monoclinic MgSn₅O₆ (Pm) / DFT-PBE / conduction-band effective mass 0.46 mₑ
K2AgAlCl6 (Fm-3m), +1.6% biaxial strain in the (001) plane / DFT-PBEsol / conduction-band effective mass 0.31 mₑ
orthorhombic SrCdS₂O₈ (Amm2), at the lattice parameters of CaCdS₂O₈ / DFT-PBEsol / conduction-band effective mass 0.52 mₑ
glaserite-type K₃NaSe₂O₈, +3% axial strain in the [11̄00] direction / rVV10 / conduction-band effective mass 0.52 mₑ
monoclinic InAl₂As₃ (Cm) / DFT-PBEsol / conduction-band effective mass 0.08 mₑ
lithium formate monohydrate (LiCH₃O₃) / PBE+D3(BJ) / conduction-band effective mass 3.18 mₑ
monoclinic Mg₃CdZn₄O₈ (Pm) / DFT-PBE / conduction-band effective mass 0.22 mₑ
cubic Cu₂S (Pn3̄m) / DFT-PBEsol / conduction-band effective mass 0.20 mₑ